DFT results

| Compound | Space group | System | Functional | Remark | Isotropic part of the ¹⁷O hyperfine tensor [MHz] | ¹⁷O axial hyperfine parameter b with A∥ = a + 2b [MHz] | e²qQ/h for ¹⁷O [MHz] | Integrated spin magnetization in the atom's Voronoi volume [electrons] |
|---|---|---|---|---|---|---|---|---|
| monoclinic hafnium dioxide | P2_1/c | point defect Y_Hf, charge +1, spin 1, about C1 symmetry, nucleus: O with 3 Hf at 2.05 to 2.16 Å, 2.67 Å from the atom with the most spin | DD-PBE0 on HSE06 geometries | a lower, rearranged state exists | -4.47 | -4.80 | 0.92 | 0.060 |